Calculated properties

* RbLiMgS<sub>2</sub> [I-4m2]: r²SCAN volume per atom 23.4 A^3/atom
* Y6Ir5 [Immm]: r²SCAN volume per atom 21.5 A^3/atom
* Hf<sub>5</sub>Ge<sub>3</sub>B [P6<sub>3</sub>/mcm]: r²SCAN volume per atom 17.2 A^3/atom
* V<sub>2</sub>PtC [P6<sub>3</sub>/mmc]: r²SCAN volume per atom 11.7 A^3/atom